Compound & Symmetry & System & Functional & Remark & Result \\
\hline
monoclinic ZnN6 & C2 & at 6 gigapascals & vdW-DF2 & - & median photon energy hν for optical transitions 5.637 eV \\
rhombohedral ZnPb3S3Se & R3m & - & rMS-RPBEl & doubtful: it includes the strain energy of another functional's geometry & ΔH_f -0.3 eV/atom \\
monoclinic C16H24Br4CuN2 & C2 & - & optB86b-vdW+U & - & max. atomic spin moment m_s 0.458 μ_B \\
ScTiCu2Si2 & P21/m & - & PET-OMAD-S (machine-learned potential) & - & bulk modulus B 126 GPa \\
trigonal GaAl5B2N8 & P3m1 & - & r2SCAN & - & hole conductivity effective mass (directional harmonic mean) 0.811 m_e \\
tetragonal BeCdGeO4 & I-4 & - & G0W0+BSE & - & index of refraction n at a wavelength of 589 nm accounting for electron-hole attraction 1.865 \\
tetragonal Cs3ReO4 & I-42m & - & HSE06 & - & mean atomic volume 25 A^3/atom \\
AgBr3 & R-3m & - & optB88-vdW & - & elastic constant C11 25.62 GPa; elastic constant C12 18.60 GPa; elastic constant C13 32.26 GPa; elastic constant C33 98.39 GPa; elastic constant C44 -4.22 GPa \\